First-principles data

crystal & method & interfacial energy per unit area (γ$_{int}$) [J/m2] \\
\hline
MoSi$_{2}$/Si(111) stack, with N segregation & r2SCAN & 1.31 \\
HfAl$_{3}$/SiGe(110) stack & r2SCAN & 1.03 \\
Zr$_{3}$Au/N-terminated diamond(001) stack & r2SCAN & 1.52 \\
VB/4H-SiC(0001) stack & r2SCAN & 3.11 \\
Mg on AlGaN2(000-1) & r2SCAN & -0.17 \\
RhGe on Si(110) & r2SCAN & -0.02 \\
Er$_{3}$Si$_{5}$/Si(111) stack, with O segregation & r2SCAN & -1.36 \\
CuZn on 6H-SiC(000-1) & r2SCAN & 2.31 \\
ScRe$_{2}$/β-Ga$_{2}$O$_{3}$($\bar{2}$01) stack & r2SCAN & -2.81 \\
ZrPd$_{3}$/diamond(001) stack & r2SCAN & 4.56 \\
Zr$_{5}$Pb$_{3}$/diamond(110) stack & r2SCAN & 2.86 \\
Y$_{2}$Au/O-terminated diamond(001) stack & r2SCAN & -5.36 \\
Na/CdS(10$\bar{1}$0) stack & r2SCAN & -2.40 \\
HfC/InAlAs$_{2}$(001) stack & r2SCAN & 1.02 \\
NbAl$_{3}$/AlGaN$_{2}$(0001) stack & r2SCAN & 1.30 \\
Zr3Si2 on Si(001), with segregated Pt & r2SCAN & 0.38 \\